Calculated properties

[HSE06+D3(BJ)] ZrSn3S7Se (P3m1), +2.25% shear strain between [11-20] and [1-100]: calculated energy band gap = 1.17 eV
[HSE06] MgNi2Ga (P63/mmc): enthalpy of formation = -0.31 eV per atom
[r2SCAN] NbIrCu₄ (F-43m) (remark: doubtful: two programs disagree under PBEsol): orientationally averaged unscreened plasma frequency = 1.953 eV
[r2SCAN] Li₂AcBSe₄ (I-42m): enthalpy of formation = -1.35 eV per atom
[PET-OMat-S (machine-learned potential)] TiCu₂Al (Fm-3m), -1.5% uniaxial deformation along [110]: energy relative to the unstrained structure = 1.381 meV per atom, longitudinal stress in uniaxial tension (+) or compression (−) = -2.107 GPa
[HSE06] lanthanum pyrosilicate (C2/m): calculated energy band gap = 6.31 eV
[SevenNet-l3i5 (machine-learned potential)] LaNiAl₄Ge₂ (R-3m) (remark: without LO-TO splitting): highest phonon wavenumber at q = 0 (without LO–TO splitting) = 282 cm^-1
[PET-OMAD-S (machine-learned potential)] In₆N₃PAs₂ (P31m): lowest optical phonon frequency at Γ (imaginary shown as negative) = 55.06 cm^-1